Task: estimate the r²SCAN result for orthorhombic Mn₂Nb₉Ge₈ (space group Pnma, no. 62).
Answer: electron occupation of the 4p subshell per germanium atom 2.9 and germanium 4p band centre (filled states only, Fermi level at zero) -3.63 eV

Q: What does r²SCAN give for tetragonal GaPd₄Sr₂Sb₃ (space group P4̄m2, no. 115)?
A: The electron occupation of the 4d subshell per palladium atom is 9.4, the palladium 4d band centre (filled states only, Fermi level at zero) is -3.34 eV, the electron occupation of the 4s subshell per gallium atom is 1.4, the gallium 4s band centre (filled states only, Fermi level at zero) is -6.17 eV, the electron occupation of the 4p subshell per gallium atom is 2.2 and the gallium 4p band centre (filled states only, Fermi level at zero) is -2.79 eV.

Task: estimate the r²SCAN result for hexagonal Zr₄SiC₂Sb (space group P6̄m2, no. 187).
Answer: electron occupation of the 4d subshell per zirconium atom 3.0, electron occupation of the 3p subshell per silicon atom 2.8, silicon 3p band centre (filled states only, Fermi level at zero) -2.56 eV, electron occupation of the 2p subshell per carbon atom 3.3, carbon 2p band centre (filled states only, Fermi level at zero) -3.32 eV and electron occupation of the 5s subshell per antimony atom 1.6

Q: What does r2SCAN+U give for triclinic AcPuO₆H₂ (space group P1̄, no. 2)?
A: The electron occupation of the 6d subshell per actinium atom is 0.9, the Ac 6d-band center vs. VBM (occupied states) is -2.46 eV, the electron occupation of the 5f subshell per actinium atom is 0.3, the Ac 5f-band center vs. VBM (occupied states) is -1.85 eV, the electron occupation of the 6d subshell per plutonium atom is 1.6 and the Pu 6d-band center vs. VBM (occupied states) is -3.22 eV.

Q: What does r2SCAN+U give for triclinic WCeBa₂O₆ (space group P1̄, no. 2)?
A: The electron occupation of the 5p subshell per barium atom is 5.9, the Ba 5p-band center vs. VBM (occupied states) is -13.78 eV, the electron occupation of the 5d subshell per cerium atom is 1.3, the Ce 5d-band center vs. VBM (occupied states) is -5.18 eV, the electron occupation of the 4f subshell per cerium atom is 1.3 and the Ce 4f-band center vs. VBM (occupied states) is -0.49 eV.

Q: What does r²SCAN give for CsGdP4O12 (space group P21/c)?
A: The electron occupation of the 5p subshell per cesium atom is 6.0, the Cs 5p-band center vs. VBM (occupied states) is -5.41 eV, the electron occupation of the 5d subshell per gadolinium atom is 1.1, the Gd 5d-band center vs. VBM (occupied states) is -3.44 eV, the electron occupation of the 4f subshell per gadolinium atom is 7.0 and the Gd 4f-band center vs. VBM (occupied states) is -1.83 eV.

Q: What does r2SCAN+rVV10 give for monoclinic C₁₄H₁₆N₂O₂ (space group C2/c, no. 15)?
A: The electron occupation of the 2p subshell per nitrogen atom is 4.1 and the N 2p-band center vs. VBM (occupied states) is -5.72 eV.

Q: What does r²SCAN give for tetragonal Sn₃GaNi₁₂ (space group P4/mmm, no. 123)?
A: The electron occupation of the 5s subshell per tin atom is 1.5, the tin 5s band centre (filled states only, Fermi level at zero) is -8.48 eV, the electron occupation of the 5p subshell per tin atom is 2.9 and the tin 5p band centre (filled states only, Fermi level at zero) is -4.54 eV.

Task: estimate the r²SCAN result for tetragonal Ga₂Rh₂Ba (space group I4/mmm, no. 139).
Answer: electron occupation of the 5p subshell per barium atom 5.9, barium 5p band centre (filled states only, Fermi level at zero) -13.41 eV, electron occupation of the 4d subshell per rhodium atom 8.5, rhodium 4d band centre (filled states only, Fermi level at zero) -2.35 eV, electron occupation of the 4s subshell per gallium atom 1.3 and gallium 4s band centre (filled states only, Fermi level at zero) -6.59 eV

Task: estimate the r2SCAN+U result for rhombohedral U₄Na₃O₁₂ (space group R3̄, no. 148).
Answer: electron occupation of the 6d subshell per uranium atom 1.6, U 6d-band center vs. VBM (occupied states) -3.90 eV, electron occupation of the 5f subshell per uranium atom 2.5, U 5f-band center vs. VBM (occupied states) -1.85 eV, electron occupation of the 2p subshell per oxygen atom 4.6 and O 2p-band center vs. VBM (occupied states) -2.85 eV

Task: estimate the r²SCAN result for orthorhombic AlVHf (space group Amm2, no. 38).
Answer: electron occupation of the 5d subshell per hafnium atom 3.0, hafnium 5d band centre (filled states only, Fermi level at zero) -1.61 eV, electron occupation of the 3d subshell per vanadium atom 3.9, vanadium 3d band centre (filled states only, Fermi level at zero) -1.35 eV, electron occupation of the 3p subshell per aluminum atom 2.5 and aluminum 3p band centre (filled states only, Fermi level at zero) -2.96 eV

Task: estimate the r²SCAN result for trigonal GaCrTaC (space group P3̄m1, no. 164).
Answer: electron occupation of the 4p subshell per gallium atom 2.2, gallium 4p band centre (filled states only, Fermi level at zero) -3.25 eV, electron occupation of the 2p subshell per carbon atom 3.3 and carbon 2p band centre (filled states only, Fermi level at zero) -4.79 eV

Q: What does r²SCAN give for orthorhombic Mg₂BO₃F (space group Pnma, no. 62)?
A: The electron occupation of the 2p subshell per boron atom is 1.0, the B 2p-band center vs. VBM (occupied states) is -4.40 eV, the electron occupation of the 2p subshell per oxygen atom is 5.2, the O 2p-band center vs. VBM (occupied states) is -2.74 eV, the electron occupation of the 2p subshell per fluorine atom is 5.8 and the F 2p-band center vs. VBM (occupied states) is -4.91 eV.

Q: What does r2SCAN+rVV10 give for orthorhombic ThTlCl₅ (space group Immm, no. 71)?
A: The electron occupation of the 6s subshell per thallium atom is 2.0, the Tl 6s-band center vs. VBM (occupied states) is -2.71 eV, the electron occupation of the 6p subshell per thallium atom is 0.6, the electron occupation of the 6d subshell per thorium atom is 2.0, the electron occupation of the 5f subshell per thorium atom is 0.6 and the Th 5f-band center vs. VBM (occupied states) is -1.37 eV.

Task: estimate the r2SCAN+rVV10 result for Ta9NbSeS3 (space group P4mm).
Answer: electron occupation of the 3p subshell per sulfur atom 4.4 and sulfur 3p band centre (filled states only, Fermi level at zero) -5.68 eV

Q: What does r2SCAN+rVV10 give for monoclinic Rh₃Rb₈O₈ (space group C2/m, no. 12)?
A: The electron occupation of the 4p subshell per rubidium atom is 6.0, the rubidium 4p band centre (filled states only, Fermi level at zero) is -11.27 eV, the electron occupation of the 4d subshell per rhodium atom is 7.4, the rhodium 4d band centre (filled states only, Fermi level at zero) is -2.84 eV, the electron occupation of the 2p subshell per oxygen atom is 5.0 and the oxygen 2p band centre (filled states only, Fermi level at zero) is -3.62 eV.

Task: estimate the r²SCAN result for tetragonal AuPd₃Sr₂As₄ (space group P4̄m2, no. 115).
Answer: electron occupation of the 4p subshell per arsenic atom 3.9 and arsenic 4p band centre (filled states only, Fermi level at zero) -3.51 eV

Task: estimate the r²SCAN result for monoclinic IrY₂Si (space group P2₁/m, no. 11).
Answer: electron occupation of the 4d subshell per yttrium atom 2.0, yttrium 4d band centre (filled states only, Fermi level at zero) -2.19 eV, electron occupation of the 5d subshell per iridium atom 8.1, iridium 5d band centre (filled states only, Fermi level at zero) -2.74 eV, electron occupation of the 3p subshell per silicon atom 3.1 and silicon 3p band centre (filled states only, Fermi level at zero) -2.74 eV

Task: estimate the r²SCAN result for rhombohedral ordered Mg₀.₂₅Zn₁.₇₅Ga₃ (space group R3̄, no. 148).
Answer: electron occupation of the 3d subshell per zinc atom 9.9, zinc 3d band centre (filled states only, Fermi level at zero) -7.98 eV, electron occupation of the 4s subshell per gallium atom 1.3, gallium 4s band centre (filled states only, Fermi level at zero) -5.94 eV, electron occupation of the 4p subshell per gallium atom 2.3 and gallium 4p band centre (filled states only, Fermi level at zero) -3.94 eV

Task: estimate the r2SCAN+rVV10 result for triclinic C₁₄H₁₀ClNO₃S (space group P1̄, no. 2).
Answer: electron occupation of the 2p subshell per carbon atom 2.7, C 2p-band center vs. VBM (occupied states) -4.88 eV, electron occupation of the 1s subshell per hydrogen atom 0.7, H 1s-band center vs. VBM (occupied states) -5.72 eV, electron occupation of the 2p subshell per oxygen atom 4.7 and O 2p-band center vs. VBM (occupied states) -3.85 eV

Task: estimate the r²SCAN result for hexagonal GaTaTiC (space group P6₃mc, no. 186).
Answer: electron occupation of the 4p subshell per gallium atom 2.3, gallium 4p band centre (filled states only, Fermi level at zero) -3.06 eV, electron occupation of the 2p subshell per carbon atom 3.3 and carbon 2p band centre (filled states only, Fermi level at zero) -4.38 eV

Task: estimate the r2SCAN+rVV10 result for tetragonal TaCu₂S₄ (space group P4̄2m, no. 111).
Answer: electron occupation of the 3d subshell per copper atom 9.6, copper 3d band centre (filled states only, Fermi level at zero) -2.50 eV, electron occupation of the 5d subshell per tantalum atom 3.8, electron occupation of the 3p subshell per sulfur atom 4.6 and sulfur 3p band centre (filled states only, Fermi level at zero) -3.05 eV

Q: What does r²SCAN give for melilite-type Be₂Y₂SiO₇?
A: The electron occupation of the 4d subshell per yttrium atom is 1.1, the Y 4d-band center vs. VBM (occupied states) is -2.21 eV, the electron occupation of the 3p subshell per silicon atom is 0.9, the Si 3p-band center vs. VBM (occupied states) is -4.37 eV, the electron occupation of the 2p subshell per oxygen atom is 5.0 and the O 2p-band center vs. VBM (occupied states) is -2.15 eV.

Task: estimate the r²SCAN result for orthorhombic Cr₂NbSi₆ (space group C222, no. 21).
Answer: electron occupation of the 4d subshell per niobium atom 4.9, niobium 4d band centre (filled states only, Fermi level at zero) -3.29 eV, electron occupation of the 3d subshell per chromium atom 5.5, chromium 3d band centre (filled states only, Fermi level at zero) -2.31 eV, electron occupation of the 3p subshell per silicon atom 2.7 and silicon 3p band centre (filled states only, Fermi level at zero) -5.08 eV